DFT results

tetragonal MgMnGaO<sub>4</sub> (space group #91) was studied in r2SCAN+U, where its ⟨q<sub>Bader</sub>⟩(Mg) equals 1.75 e, its ⟨q<sub>Bader</sub>⟩(Mn) equals 1.83 e, its ⟨q<sub>Bader</sub>⟩(Ga) equals 1.94 e and its ⟨q<sub>Bader</sub>⟩(O) equals -1.38 e. tetragonal SrMgAu<sub>2</sub>Zn (space group #119) was studied in r2SCAN meta-GGA, where its unsigned quadrupole coupling constant (QCC) of Mg equals 0.820 MHz and its frequency of the uppermost Mg NQR line equals 0.246 MHz. cubic Sr<sub>4</sub>ZnFe<sub>3</sub>O<sub>12</sub> (space group #229) was studied in r2SCAN+U, where its Fe-site field-gradient asymmetry parameter equals 0.00. rhombohedral Nb<sub>3</sub>P<sub>6</sub>TeO<sub>24</sub> (space group #146) was studied in r2SCAN meta-GGA, where its μ_0M_s equals 0.024 T. Within r2SCAN+U, AlVO3 (space group P1) is found to have a nearest-neighbour Al–O distance of 1.79 Å and a nearest-neighbour V–O distance of 1.89 Å. Within r2SCAN+U, rhombohedral LiSm<sub>2</sub>FeO<sub>6</sub> (space group #148) is found to have a volume per atom of 10.7 A^3/atom. Within r2SCAN meta-GGA, tetragonal SrMg<sub>2</sub>Ga<sub>2</sub> (space group #139) is found to have a bulk modulus B<sub>0</sub> of 45 GPa. Within r2SCAN meta-GGA, tetragonal TiPd<sub>6</sub>Pt (space group #123) is found to have a total DOS at the Fermi energy calculated with SOC of 1.01 per eV per atom. Within r2SCAN+U, triclinic Pu<sub>2</sub>Te<sub>4</sub>O<sub>11</sub>Cl<sub>2</sub> (space group #2) is found to have a calculated bandgap energy of 1.99 eV. SrSi7P10 (space group P1) was studied in r2SCAN meta-GGA, where its ΔE(VB1–VB2) equals 0.40 eV. Within r2SCAN meta-GGA, trigonal LiCuCdF<sub>6</sub> (space group #163) is found to have a net magnetization of 0.00 μB per atom. orthorhombic ScNiRuAl (space group #47) was studied in r2SCAN meta-GGA, where its aluminum electric field gradient (V<sub>zz</sub>) equals -1.99 ×10²¹ V/m², its Al-site field-gradient asymmetry parameter equals 0.23, its unsigned quadrupole coupling constant (QCC) of Al equals 7.05 MHz and its frequency of the uppermost Al NQR line equals 2.09 MHz. Within r2SCAN meta-GGA, hexagonal LaYMg<sub>14</sub> (space group #187) is found to have an unscreened free-carrier plasma energy ħω_p of 3.41 eV, a lowest bare plasma energy over all polarisations of 2.80 eV, a position of the lowest plasmon resonance of 10.93 eV, a −ε<sub>1</sub>/ε<sub>2</sub> at 633 nm of 1.3, a solar absorptivity of the opaque material of 23 % and a T<sub>lum</sub> (film thickness 10 nm) of 26 %. Within r2SCAN shifted to the HSE06 gap, SrCa3U2N6 (space group C2/m) is found to have a calculated absorption threshold measured from the band-gap energy of 0.14 eV, a direct absorption edge (α = 10 μm⁻¹) of 3.93 eV, a linear absorption coefficient (direct transitions, 589 nm) of 0.00 per μm and a theoretical maximum power conversion efficiency of a 0.5 μm thick solar cell from direct absorption of 14.2 %. tetragonal Rb<sub>2</sub>NaPdF<sub>6</sub> (space group #139) was studied in r2SCAN meta-GGA, where its ⟨q<sub>Bader</sub>⟩(Rb) equals 0.91 e, its ⟨q<sub>Bader</sub>⟩(Na) equals 0.90 e, its ⟨q<sub>Bader</sub>⟩(Pd) equals 1.59 e and its ⟨q<sub>Bader</sub>⟩(F) equals -0.72 e. monoclinic C<sub>8</sub>H<sub>6</sub>CuN<sub>3</sub> (space group #14) was studied in r2SCAN+rVV10, where its m*<sub>e</sub> (∥ layers) equals 3.8 m0, its density-of-states mass of conduction electrons equals 3.4 m0, its N<sub>c</sub> at 300 K equals 1.6e+20 cm⁻³, its energy offset of the second conduction band from the first equals 0.03 eV, its hole effective mass equals 6.2 m0 and its in-plane effective mass of holes equals 4.3 m0. Within r2SCAN meta-GGA, LaMg3Al8 (space group P3m1) is found to have a 5d orbital population per La atom (occupied states) of 2.8, a normalized first moment of the occupied La 5d projected density of states about E<sub>F</sub> of -2.25 eV, a 4f orbital population per La atom (occupied states) of 0.2, a normalized first moment of the occupied La 4f projected density of states about E<sub>F</sub> of -1.35 eV, a 3p orbital population per Al atom (occupied states) of 2.4 and a normalized first moment of the occupied Al 3p projected density of states about E<sub>F</sub> of -3.59 eV. Na2CaP2S6·8H2O (space group C2/c) was studied in r2SCAN+rVV10, where its elastic shear modulus equals 11.7 GPa, its modulus of elasticity in tension equals 30.9 GPa, its Poisson's ratio σ equals 0.32, its density equals 1.90 g/cm³, its bulk modulus B equals 28.6 GPa and its universal anisotropic index equals 1.9. BaZnGe (space group P-6m2) was studied in r2SCAN meta-GGA, where its reflection dip wavelength λ<sub>dip</sub> equals 530 nm and its R at the reflectance dip equals 31 %. Within r2SCAN meta-GGA, monoclinic LiAc<sub>2</sub>SbO<sub>6</sub> (space group #12) is found to have a density-of-states mass of conduction electrons of 0.54 m0, a N<sub>c</sub> at 300 K of 9.9e+18 cm⁻³, an energy offset of the second conduction band from the first of 0.19 eV, a hole effective mass of 1.8 m0, a m*<sub>DOS</sub>,h of 2.8 m0 and a N<sub>V</sub> (300 K) of 1.2e+20 cm⁻³. hexagonal Ba<sub>5</sub>Ga<sub>2</sub>Al<sub>3</sub>Sn (space group #187) was studied in r2SCAN meta-GGA, where its ω<sub>p</sub> equals 2.10 eV, its r.m.s. Fermi speed equals 5.01 ×10⁵ m/s, its ρλ equals 58.9 ×10⁻¹⁶ Ω m², its lowest plasma frequency ω<sub>p</sub> equals 1.65 eV, its ħω_p (max) equals 2.30 eV and its electrical resistivity times electron mean free path (ρ·λ) for transport along the best axis equals 50.9 ×10⁻¹⁶ Ω m². Within r2SCAN shifted to the HSE06 gap+SOC, BaSrPuO6 (space group P312) is found to have a n<sub>∞</sub> of 2.03, an optical dielectric constant of 4.12, an index of refraction at 589 nm of 2.27, a long-wavelength Δn of 0.068, a Δn(589 nm) of 0.042 and a direct absorption edge (α = 1 μm⁻¹) of 2.15 eV. Within r2SCAN+U, orthorhombic CaNi<sub>2</sub>O<sub>4</sub> (space group #62) is found to have a nearest-neighbour Ni–O distance of 1.93 Å and a nearest-neighbour Ca–O distance of 2.34 Å. Within HSE06 hybrid DFT, triclinic Sr<sub>16</sub>Ti<sub>8</sub>O<sub>31</sub> (space group #2) is found to have a calculated E<sub>g</sub> (one spin channel) of 4.05 eV. orthorhombic SnTeSe (space group #62) was studied in r2SCAN+rVV10, where its N(E<sub>F</sub>) equals 0.12 per eV per atom. orthorhombic Ba<sub>6</sub>Zn<sub>2</sub>Ga (space group #71) was studied in r2SCAN meta-GGA, where its μ_0M_s equals 0.018 T and its spin polarization at the Fermi level equals 1 %. monoclinic La<sub>6</sub>Ir<sub>3</sub>Ge (space group #11) was studied in r2SCAN meta-GGA, where its germanium electric field gradient (V<sub>zz</sub>) equals -2.28 ×10²¹ V/m², its Ge-site field-gradient asymmetry parameter equals 0.91, its unsigned quadrupole coupling constant (QCC) of Ge equals 10.8 MHz and its frequency of the uppermost Ge NQR line equals 1.68 MHz. Within r2SCAN meta-GGA, monoclinic Sc<sub>3</sub>Zr<sub>2</sub>S<sub>8</sub> (space group #12) is found to have a zirconium electric field gradient (V<sub>zz</sub>) of -2.54 ×10²¹ V/m², a Zr-site field-gradient asymmetry parameter of 0.42, an unsigned quadrupole coupling constant (QCC) of Zr of 10.8 MHz and a frequency of the uppermost Zr NQR line of 3.14 MHz. Within r2SCAN shifted to the HSE06 gap, LiCe3S6 (space group Cmc21) is found to have a calculated absorption threshold measured from the band-gap energy of 0.03 eV, a direct absorption edge (α = 10 μm⁻¹) of 0.53 eV, a linear absorption coefficient (direct transitions, 589 nm) of 28 per μm and a theoretical maximum power conversion efficiency of a 0.5 μm thick solar cell from direct absorption of 11.4 %. Within r2SCAN+rVV10, orthorhombic Ba<sub>3</sub>Bi<sub>2</sub>O (space group #63) is found to have an energy width ΔE of the hyperbolic window of 1.58 eV and an average interband ε₂ between 800 and 2500 nm of 3.7. Within r2SCAN meta-GGA, orthorhombic La<sub>5</sub>IrAu<sub>2</sub> (space group #55) is found to have a total DOS at the Fermi energy calculated with SOC of 0.99 per eV per atom. cubic Ca<sub>2</sub>Ta<sub>2</sub>O<sub>6</sub>F (space group #227) was studied in r2SCAN meta-GGA, where its real part of the dielectric constant at a wavelength of 633 nm equals 4.0 and its optical dielectric constant (imaginary part, 633 nm) equals 0.23.